DFT results

Compound & Space group & Method & Eg^dir − Eg (DD-r2SCANH) [eV] \\
\hline
rhombohedral NaInSe₂ & #166 & DD-r2SCANH with spin-orbit coupling & 0.28 \\
monoclinic Rb₄Sb₂O₅ & #11 & DD-r2SCANH with spin-orbit coupling & 0.11 \\